Simulation summary

compound  case  theory  remark  result
amorphous gallium zinc oxide with an atomic Ga:Zn ratio of 1:1  Zn atom (bonded to 3 O; to 4 O without the defect; 1.69 Å from the defect) at an O vacancy with one H 2.4 Å away (charge -1; as H on metal; the missing O was bonded to 1 Ga and 2 Zn; the metals nearest to the vacant site are Ga at 1.4 Å, Zn at 1.6 Å, Zn at 1.7 Å, Ga at 3.3 Å and Ga at 3.4 Å)  HSE06 on r2SCAN geometries  such values missed their lab check; a learned potential made the glass; metals trap two of the electrons  quadrupole coupling C_Q of ⁶⁷Zn -19.0 MHz
amorphous gallium zinc oxide with an atomic Ga:Zn ratio of 1:5  Zn atom (bonded to 4 O; 3.56 Å from the defect) at an O vacancy holding one H (charge -1; as H on metal; the missing O was bonded to 1 Ga and 3 Zn; nearest metals Ga at 1.6 Å, Zn at 1.7 Å, Zn at 2.1 Å, Zn at 2.2 Å and Zn at 3.0 Å)  r2SCAN meta-GGA  such values missed their lab check; a learned potential made the glass; it may ionize in a larger cell; metals trap two of the electrons, and in HSE06 such forms are almost never as stable as charge +1  quadrupole coupling C_Q of ⁶⁷Zn 33.6 MHz; field-gradient asymmetry η 0.65